When C7H15BrN2O in P21 is calculated with r2SCAN+rVV10, the magnitude of the Br quadrupole coupling constant is 32.3 MHz and the highest pure quadrupole resonance frequency of bromine is 16.9 MHz.
We ran r²SCAN on SrAgZnGa2 in I-4m2 and found that its magnitude of the Ga quadrupole coupling constant is 7.05 MHz and its highest pure quadrupole resonance frequency of gallium is 3.79 MHz.
When MgMnSbO6 in P-31c is calculated with r2SCAN+U, the magnitude of the Mn quadrupole coupling constant is 9.54 MHz, the highest pure quadrupole resonance frequency of manganese is 2.86 MHz, the principal component of the electric field gradient at the antimony site is 6.45 ×10²¹ V/m², the (Vxx − Vyy)/Vzz at the Sb site is 0.00, the magnitude of the Sb quadrupole coupling constant is 84.7 MHz and the highest pure quadrupole resonance frequency of antimony is 25.4 MHz.
When MnAl2Sb2(PO4)6 in R-3 is calculated with r2SCAN+U, the magnitude of the Al quadrupole coupling constant is 0.265 MHz, the highest pure quadrupole resonance frequency of aluminum is 0.079 MHz, the principal component of the electric field gradient at the antimony site is 1.90 ×10²¹ V/m², the (Vxx − Vyy)/Vzz at the Sb site is 0.00, the magnitude of the Sb quadrupole coupling constant is 25.0 MHz and the highest pure quadrupole resonance frequency of antimony is 7.50 MHz.